Cs2GeF2Cl4 [I4/mmm] | r2SCAN | mean electronic dielectric constant ε_∞ 2.446 | zero-frequency electronic refractive index (directional average) 1.564 | n_e − n_o -0.058
rhombohedral ordered Cs0.5Rb0.5Br [R-3m] | r2SCAN | average volume per atom 45.1 Å³/atom
monoclinic Nb10SnPb [C2/m], -2.25% uniaxial strain along [100], other dimensions held | r2SCAN (remark: without LO-TO splitting) | highest-frequency Γ mode without LO–TO splitting 258 1/cm
tetragonal ordered MgSn0.5Si0.5N2 [I-4] | PBEsol | hole effective mass (harmonic mean over directions) 1.066 mₑ | G_VRH 76.20 GPa | Hill-averaged Young's modulus 195.7 GPa | c11 225.4 GPa | c12 101.7 GPa
cubic Sr2RuAlO6 [Fm-3m], +1.5% biaxial strain in the (001) plane | r2SCAN (remark: not the ground state) | net spin moment 0.30 μB per atom
monoclinic AgGaSe2O8 [C2/m] | r2SCAN | lowest optical phonon frequency at Γ (imaginary shown as negative) 47.64 1/cm | mean electronic dielectric constant ε_∞ 3.311 | zero-frequency electronic refractive index (directional average) 1.820
tetragonal ordered Hg0.5Zn0.5Te [P-4m2], +1.5% biaxial strain in the (001) plane | PBEsol (remark: without LO-TO splitting) | highest-frequency Γ mode without LO–TO splitting 170 1/cm
tetragonal MgBeSi2As4 [I-4] | r2SCAN | hole effective mass (harmonic mean over directions) 0.271 mₑ
trigonal TiV2CN2 [P-3m1] | PBEsol | bulk modulus 320 GPa
tetragonal barium disulfide [I4/mcm] | GLLB-SC | theoretical E_g (direct) 3.317 eV
BeMn3Se4 [R3m] | SOGGA (remark: not the ground state; doubtful: it includes the strain energy of another functional's geometry) | ΔE_f -0.21 eV atom⁻¹
orthorhombic Ba2SeS2 [Cmc2_1] | r2SCAN | theoretical E_gap 2.15 eV
MoRu [P-6m2] | r2SCAN | average volume per atom 14.5 Å³/atom
monoclinic La2LuScO6 [P2_1/c] | PBEsol | theoretical E_gap 3.99 eV
SiGe4C [P3m1] | PBEsol | ΔE_f 0.41 eV atom⁻¹
rhombohedral Li2NaInCl6 [R3], -2.4% biaxial strain in the (10-10) plane | r2SCAN | theoretical E_gap 4.34 eV
trigonal WSSe [P-3m1], -0.8% biaxial strain in the (0001) plane | PBEsol on HSE06 bands with spin–orbit coupling | electron mobility averaged over all directions at 300 K 230.3 cm2/V·s | mean μ_e in the strained plane at 300 K 226.5 cm2/V·s | electron mobility μ_⊥ (perpendicular to the strained plane, T = 300 K) 238.0 cm2/V·s | 300 K hole mobility μ_p, avg. over crystal directions 279.6 cm2/V·s | average hole drift mobility in the plane of strain at 300 K 337.3 cm2/V·s
CuAlTe2 [I-42d] | PBEsol | average volume per atom 26.9 Å³/atom
wurtzite Si0.5Ge0.5, -1.2% biaxial strain in the (0001) plane | PBEsol | average volume per atom 20.8 Å³/atom
tetragonal ordered Ba0.5Sr0.5SnN2 [I-4], +1% uniaxial strain along [110], other dimensions held | DSH+SOC | theoretical E_g (direct) 2.616 eV
tetragonal PbSnZn2Te4 [I-4] | r2SCAN | theoretical density 5.551 g/cm^3 | avg. NN distance r_NN 2.777 Å | a-axis length 6.975 Å | lattice constant c 11.89 Å | ⟨d⟩ from the Pb site to its 4 NNs 3.163 Å
TiSe2Cl2 [P-1] | rVV10 | lowest optical phonon frequency at Γ (imaginary shown as negative) 64.03 1/cm
monoclinic Nb9Fe2Ru [C2/m] | PET-OMat-S (machine-learned potential) | bulk modulus 181 GPa
orthorhombic Bi4Se3O4 [Amm2], -3.6% biaxial strain in the (010) plane | HSE06 | theoretical E_gap 0.94 eV